Q: What does r2SCAN meta-GGA give for Al2Pd2Sr (I4/mmm)?
A: The ΔEf is -0.7 eV atom⁻¹.

Task: estimate the GGA-PBE result for Na2PbPd (F-43m).
Answer: ΔEf -0.2 eV atom⁻¹

Task: estimate the r²SCAN+D4 result for FNbO2 (Pma2).
Answer: ΔEf -3.1 eV atom⁻¹

Task: estimate the r²SCAN+rVV10 result for BrOY (P4/nmm).
Answer: ΔEf -3.3 eV atom⁻¹